crystal & symmetry & case & functional & remark & result \\
\hline
NbNiAs (0 0 1) & Pnma, no. 62 & 10.8-Å-thick slab & BLYP & - & near-Fermi-level density of states (DOS, window half-width ≈ 0.2 eV) 0.585 states/eV per atom \\
ZrNbN (1 0 0) & P4/nmm, no. 129 & 9.9-Å-thick slab & DFT-r2SCAN & - & near-Fermi-level density of states (DOS, window half-width ≈ 0.2 eV) 0.499 states/eV per atom \\
MgCuSb & P6$_3$mc, no. 186 & - & r²SCAN+SOC & - & near-Fermi-level density of states (DOS, window half-width ≈ 0.2 eV) 0.082 states/eV per atom \\
ScZr$_5$Rh$_6$ (0 1 0) & Cmmm, no. 65 & 20.7-Å-thick slab & r²SCAN+SOC & - & near-Fermi-level density of states (DOS, window half-width ≈ 0.2 eV) 0.742 states/eV per atom \\
Ni$_2$ZrGe$_2$ (1 0 0) & P4/nmm, no. 129 & 7.6-Å-thick slab & DFT-HSE06 & - & near-Fermi-level density of states (DOS, window half-width ≈ 0.2 eV) 0.394 states/eV per atom \\
Ca$_3$AgIn$_2$ (1 1 0) & P4/mmm, no. 123 & 10.5-Å-thick slab & DFT-HSE06 & doubtful & near-Fermi-level density of states (DOS, window half-width ≈ 0.2 eV) 0.367 states/eV per atom \\
MgPtPdGe & F$\bar{4}$3m, no. 216 & - & DFT-PBEsol & - & near-Fermi-level density of states (DOS, window half-width ≈ 0.2 eV) 0.416 states/eV per atom; ⟨v$_F$⟩ 6.832 10⁵ m/s \\
Fe$_3$Co$_2$Pt (10$\bar{1}$0) & P$\bar{3}$m1, no. 164 & 10.5-Å-thick slab & DFT-PBEsol & - & near-Fermi-level density of states (DOS, window half-width ≈ 0.2 eV) 0.853 states/eV per atom; DOS spin polarization near E$_F$ -61.45 % \\
ZrCoPt$_2$ & I4/mmm, no. 139 & - & DFT-r2SCAN & - & near-Fermi-level density of states (DOS, window half-width ≈ 0.2 eV) 0.405 states/eV per atom; ⟨v$_F$⟩ 4.931 10⁵ m/s; DOS spin polarization near E$_F$ -10.56 %; maximum local spin moment 1.881 μB \\
Zr$_2$WGe$_2$ (1 0 0) & P4/mbm, no. 127 & 13.6-Å-thick slab & BLYP & - & near-Fermi-level density of states (DOS, window half-width ≈ 0.2 eV) 0.689 states/eV per atom \\
YScCu & I4mm, no. 107 & - & SOGGA & - & near-Fermi-level density of states (DOS, window half-width ≈ 0.2 eV) 1.332 states/eV per atom; ⟨v$_F$⟩ 1.828 10⁵ m/s \\
Pd$_{13}$Si$_2$ (1 0 0) & P$\bar{1}$, no. 2 & 9.7-Å-thick slab & vdW-DF2 & - & near-Fermi-level density of states (DOS, window half-width ≈ 0.2 eV) 0.909 states/eV per atom \\
tetragonal GeP & I4mm & (110) surface, 12.5 Å film & DFT-HSE06 & - & near-Fermi-level density of states (DOS, window half-width ≈ 0.2 eV) 0.342 states/eV per atom \\
Zr$_2$PbC MAX phase & - & - & DFT-r2SCAN & - & near-Fermi-level density of states (DOS, window half-width ≈ 0.2 eV) 0.396 states/eV per atom \\
Ca$_2$Ni (0 1 0) & Pnma, no. 62 & 3.9-Å-thick slab & DFT-PBEsol & - & near-Fermi-level density of states (DOS, window half-width ≈ 0.2 eV) 0.803 states/eV per atom \\
Ag$_5$SnSe$_6$ (0 1 0) & C2/m, no. 12 & 17.3-Å-thick slab & DFT-HSE06 & - & near-Fermi-level density of states (DOS, window half-width ≈ 0.2 eV) 0.426 states/eV per atom \\
TaPt & P4/nmm & (110) surface, 11.8 Å film & SCAN+rVV10 & - & near-Fermi-level density of states (DOS, window half-width ≈ 0.2 eV) 0.605 states/eV per atom \\
Cu$_5$Al (10$\bar{1}$0) & P$\bar{6}$2m, no. 189 & 11.5-Å-thick slab & vdW-DF3-opt2 & - & near-Fermi-level density of states (DOS, window half-width ≈ 0.2 eV) 0.372 states/eV per atom \\
Ag3ZnIn8 & Pm-3m & (111) surface, 11.3 Å film & DFT (LDA) & doubtful & near-Fermi-level density of states (DOS, window half-width ≈ 0.2 eV) 0.432 states/eV per atom \\
Au4Zn & R-3m & (10-11) surface, 7.5 Å film & DFT-PBEsol & - & near-Fermi-level density of states (DOS, window half-width ≈ 0.2 eV) 0.338 states/eV per atom \\
SrAuP (1 0 0) & I4$_1$md, no. 109 & 8.5-Å-thick slab & DFT-r2SCAN & - & near-Fermi-level density of states (DOS, window half-width ≈ 0.2 eV) 0.361 states/eV per atom \\
Mo$_2$RhNi (1 1 0) & Pmmm, no. 47 & 4.4-Å-thick slab & TASK & - & near-Fermi-level density of states (DOS, window half-width ≈ 0.2 eV) 0.869 states/eV per atom \\
LaNi$_2$BiSb (1 0 0) & P4/nmm, no. 129 & 4.5-Å-thick slab & DFT-r2SCAN & - & near-Fermi-level density of states (DOS, window half-width ≈ 0.2 eV) 0.626 states/eV per atom \\
HfTi$_2$AlN & Cmcm, no. 63 & - & DFT-HSE06 & - & near-Fermi-level density of states (DOS, window half-width ≈ 0.2 eV) 0.356 states/eV per atom \\